Computed values

[DFT (r2SCAN)] interstitial chlorine at the interface of Si0.5Ge0.5 grown on (001)-oriented silicon, incorporated dose: 0.84x10^14 at/cm2 (remark: the alloy is an ordered stand-in): energy of segregation from the silicon interior to the interface = -0.07 eV, energy to transfer the dopant from the Si0.5Ge0.5 interior to the interface = -0.01 eV
[r2SCAN+rVV10] ScPt(111)/ThCu2P2(0001) junction: minimum interfacial distance = 2.48 Å, interfacial dipole shift = -0.11 eV
[r2SCAN with HSE06 band edges] film of AuCu on ZnO(10-10) (remark: this method failed its lab check): φ_Bn = 0.43 eV, φ_Bp = 2.07 eV
[dielectric-dependent PBE0] amorphous Sn0.8Zr0.2O2 on monolayer MoSe2 (remark: a learned potential made the glass; this method failed its lab check): calculated E_g (insulator) = 3.490 eV
[r2SCAN with HSE06 band edges] InMo electrode on a-HfO2 (remark: a learned potential made the glass; doubtful): φ_Bp = 3.86 eV
[DFT (r2SCAN)] film of Lu3Si5 on Cd2SeTe(001): interfacial energy σ = -0.39 J m⁻²
[HSE06 with r2SCAN's spin-orbit shift] vertical GeS/PtSSe heterostructure of monolayers: calculated E_g(bottom layer) = 2.111 eV, calculated E_g(top layer) = 2.380 eV
[r2SCAN+rVV10] TiW(110) [bcc (110)]/CdTe(110) junction (remark: this method failed a lab check: work of separation): W_sep = 2.02 J m⁻²